Calculated properties

[HSEsol] In6TeO12 [R-3]: calculated VBM–CBM gap = 2.57 eV